| formula | symmetry | theory | result |
|---|---|---|---|
| HfNbHS4 | P3m1 | r2SCAN+D4 | mass density 5.13 g/cm³; formation energy ΔEcp relative to the most competing phases 55 meV/atom |
| Li2TlGe | Fm-3m | r2SCAN | formation energy per atom -0.21 eV atom⁻¹ |